SiC [P6_3mc], 4H, (11-20)[0001] shear, all other stress components relaxed by r2SCAN (remark: past the first instability in r2SCAN) => distance between the Si-C neighbours that the load stretches most (at 35% shear strain) 2.119 Å, distance between the Si-C neighbours that the load stretches most (at 36.5% shear strain) 2.161 Å, distance between the Si-C neighbours that the load stretches most (at 38.5% shear strain) 2.256 Å